DFT results

[r2SCAN+U] V₃MgK₂F₁₂ (C2/m): theoretical total gap width in the non-metallic spin channel = 6.44 eV
[r2SCAN+U] Ac3NiAl2O9 (P-3m1): theoretical total gap width in the non-metallic spin channel = 3.49 eV
[r²SCAN] CaPtRhO6 (P-31c): theoretical total gap width in the non-metallic spin channel = 2.39 eV
[r²SCAN] URb₂Sb₃O₁₂ (R3̄m): theoretical total gap width in the non-metallic spin channel = 2.30 eV